Calculated properties

clean (001) face of HfO2 in the monoclinic phase, surface Hf atom (bonded to 6 O; 0.8 Å below the adsorbate-free surface's top heavy atom) beside intact adsorbed CHF3, adsorbed at an areal density of 0.95/nm² by HSE06 ΔSCF on r2SCAN+rVV10 geometries (remark: its lab check passed, but had no case like this; the surface is metastable, as it has a lower form; a bond of the surface opens; less sure for a transition metal in a compound) -> Hf 4f7/2 binding energy shift relative to the substrate peak -0.21 eV